lead metastannate (space group P4mm, #99), with the lattice vectors of PbTiO3 by PBEsol → minimum optical phonon frequency ω_min at the Γ point (imaginary modes negative) 54.13 cm-1, relative permittivity εr (electronic contribution, averaged over directions) 5.886, directionally averaged long-wavelength refractive index 2.426, optical anisotropy Δn (ne − no) -0.083
δ-titanium hydride (space group Fm-3m, #225), under uniaxial strain of +2.4% in the [111] direction, other dimensions fixed by PET-MAD-S 1.6 (machine-learned potential) → strain energy 2.240 meV/atom, uniaxial stress (+ tensile, − compressive) 4.165 GPa